Computed values

According to r²SCAN, the aluminum molybdenum nitride AlMoN2 (Pmma) has a volume of 9 Å³ per atom.